amorphous InGaZnO4 (cooled at 3 K/ps), O atom (neighbours Zn at 1.84 Å (which has 4 O), Zn at 1.91 Å (4 O), In at 2.03 Å (5 O); 2.3 Å from the defect) at an O vacancy holding one H (charge -1; as H on metal; the missing O was bonded to 2 In and 1 Zn; nearest metals In at 1.8 Å, In at 1.8 Å, Zn at 2.0 Å, Ga at 3.0 Å and Ga at 3.4 Å) by r2SCAN meta-GGA (remark: such values missed their lab check; a learned potential made the glass; metals trap two of the electrons, and in HSE06 such forms are almost never as stable as charge +1) => ¹⁷O quadrupolar coupling constant C_Q 4.76 MHz, quadrupolar asymmetry 0.38